ωB97M-V//ωB97X-D3(BJ) predicts that gaseous AsH2(hmds) (name: (bis(trimethylsilyl)amino)arsine) has an As 4p character of the added electron's orbital in the dissociated anion of 66 %, a N 2p character of the added electron's orbital in the dissociated anion of 23 % and a √⟨r²⟩ for the orbital holding the added electron in the fragmented anion of 2.2 Å.